DFT results

compound  space group  case  method  density [g/cm³]  mean distance to the nearest neighbour [Å]  lattice constant a [Å]  lattice constant c [Å]  mean distance from Si to its 9 nearest neighbours [Å]  mean distance from Ge to its 9 nearest neighbours [Å]
tetragonal Pt2Pd2SiGe  P4/nmm, #129  superlattice, 2/2 stacking  DFT-r2SCAN  12.56  2.393  3.837  12.64  2.603  2.648